rev-vdW-DF2 predicts that S4 Se2 Ta1 Ti2 (P3m1) has an E_f of -1.14 eV/atom.
r²SCAN gives Ca3 Hf2 Te7 (I4/mmm) an E_f of -1.07 eV/atom.
PBEsol gives ordered Ti₄Mo₀.₅W₀.₅Ni₃ (I4/mmm) an E_f of -0.30 eV/atom.
r²SCAN gives B1 Dy1 P1 Ru2 (Cmcm) an E_f of -0.77 eV/atom.
LDA predicts that ScO2 (P42/mnm) has an E_f of -2.86 eV/atom.
PBEsol gives Hf1 O1 Sn2 Ti5 (Cm) an E_f of -0.92 eV/atom.
PET-OMat-S (machine-learned potential) gives Hg4 Se5 Te1 Zn2 (P3m1) an E_f of -0.31 eV/atom.
PBEsol gives C1 Cr1 N4 Zr4 (Imm2) an E_f of -1.48 eV/atom.